Simulation summary

## tetragonal Ta2NbO6 in P4_2/mnm, no. 136, (101) face, 8.6 Å thick layer
r²SCAN+D3(BJ) results
surface energy: 2.07 J/m2

## tetragonal Pb4SnS5 in I4/m, no. 87, (110) face, 13.1 Å thick layer
HSE06 results
surface energy: 0.19 J/m2